{"compound": "ordered Ta₁.₅Nb₁.₅Sb", "space_group": "Pmm2, orthorhombic", "method": "r²SCAN", "bulk modulus [GPa]": 190}
{"compound": "Li₁₆Ta₂ON₈", "space_group": "R-3, rhombohedral", "method": "r²SCAN", "bulk modulus [GPa]": 88}
{"compound": "FeIr2", "space_group": "Cm", "method": "r²SCAN", "bulk modulus [GPa]": 290}
{"compound": "Zr₈N₅", "space_group": "P-4m2, tetragonal", "method": "r²SCAN", "bulk modulus [GPa]": 193}
{"compound": "SrNiGe3", "space_group": "I4mm", "method": "r²SCAN", "bulk modulus [GPa]": 83}
{"compound": "ThNiSi", "space_group": "I4₁md, tetragonal", "method": "r²SCAN", "bulk modulus [GPa]": 128}
{"compound": "C₁₁H₁₂ClFN₂O₂", "space_group": "P-1, triclinic", "method": "r2SCAN+rVV10", "bulk modulus [GPa]": 14}
{"compound": "C8H10", "space_group": "P21/c", "method": "r2SCAN+rVV10", "bulk modulus [GPa]": 10}
{"compound": "YMg₃Ag₂", "space_group": "P6/mmm, hexagonal", "method": "r²SCAN", "bulk modulus [GPa]": 59}
{"compound": "FeRhIr₄", "space_group": "Pmmm, orthorhombic", "method": "r²SCAN", "bulk modulus [GPa]": 315}
{"compound": "Sr4HgSn2", "space_group": "R-3m", "method": "r²SCAN", "bulk modulus [GPa]": 30}
{"compound": "K₂MoAs₂O₉", "space_group": "P2₁/c, monoclinic", "method": "r²SCAN", "bulk modulus [GPa]": 37}